Calculated properties

GGA-PBEsol predicts that LiAuPbTe2 [P2/c] has a vt (polycrystal) of 1.110 km/s and an elastic Debye temperature θD of 121.9 K.
PET-OMAD-S (machine-learned potential) gives ordered Hf0.5Zr0.5C [P4/mmm] a vt (polycrystal) of 3.885 km/s and an elastic Debye temperature θD of 552.2 K.
MACE-MPA-0 (machine-learned potential) predicts that Be4ZnCdSe6 [P1] has a vt (polycrystal) of 2.665 km/s and an elastic Debye temperature θD of 324.6 K.
SevenNet-0 (machine-learned potential) predicts that ZrV3Ru4 [Im-3m] has a vt (polycrystal) of 2.008 km/s and an elastic Debye temperature θD of 276.3 K.
GGA-PBEsol gives Al2TeSSe [Cc] a vt (polycrystal) of 2.072 km/s and an elastic Debye temperature θD of 225.4 K.
HISS predicts that ZnAlGaSe2STe [P1] has a vt (polycrystal) of 2.443 km/s and an elastic Debye temperature θD of 276.4 K.
PET-MAD-S 1.6 (machine-learned potential) predicts that Hf3ZrGeSi [C2] has a vt (polycrystal) of 2.784 km/s and an elastic Debye temperature θD of 343.4 K.
GGA-PBEsol predicts that ordered In0.6Al0.4P [I-4m2] has a vt (polycrystal) of 3.050 km/s and an elastic Debye temperature θD of 354.7 K.